DFT results

[r2SCAN+rVV10] amorphous HfO2 with 6.7 OH per nm², reaction Hf(NMe2)4 → HfC8H24N4(H)* (in which the surface's O-H bond parts, with what it took from the surface in brackets; Hf(NMe2)4 = tetrakis(dimethylamido)hafnium) at a full inhibitor layer of 3-hexyne (bound by hexyne + H* → C6H11*; 2.5 per nm²), less one molecule per cell,, 1.19 nm² cell (remark: an unconfirmed saddle; one patch of a glass that a learned potential made): TS bond length of the reacting N–H pair = 1.30 Å, TS bond length of the reacting O–H pair = 1.22 Å
[LAK on r2SCAN geometries] a-InGaZnO4 cooled at a rate of 270 × 10¹² K/s, O atom (bonded to 3 In and 1 Zn; 2.92 Å from the defect) at an O vacancy (charge 0; the missing O was bonded to 2 In and 2 Zn; nearest metals In at 1.4 Å, Zn at 2.0 Å, Zn at 2.0 Å, Zn at 3.3 Å and Ga at 3.3 Å) (remark: such values missed their lab check; a learned potential made the glass; the structure isn't a minimum in HSE06; includes a lasting rearrangement of the glass): ¹⁷O quadrupole coupling constant (C_Q) = -2.52 MHz
[transition-state theory on optB88-vdW//r2SCAN+rVV10] pristine TiN(100), reaction Ru(dmbd)(CO)3 → RuC9H10O3* (in which its C bonds to the surface's N; Ru(dmbd)(CO)3 = tricarbonyl(2,3-dimethylbutadiene)ruthenium), lateral cell area 1.16 nm², under 10 Pa of gas (remark: r2SCAN+rVV10 missed its lab check on sticking probabilities): log10 k_fwd (k_fwd in s⁻¹, adsorbed reactant) at 250 °C = 6.3
[DFT (PBEsol)] wurtzite-type GaN with calcium substituted on 8.33% and hafnium on 8.33% of the cation sites, (0001) monodomain film, in-plane biaxial strain 0%, a single quasi-random Ga40Ca4Hf4N48 configuration (remark: not checked against measurements): elastic constant C11 = 283 GPa, elastic constant C12 = 127 GPa, elastic constant C13 = 104 GPa, elastic constant C33 = 283 GPa, elastic constant C44 = 75 GPa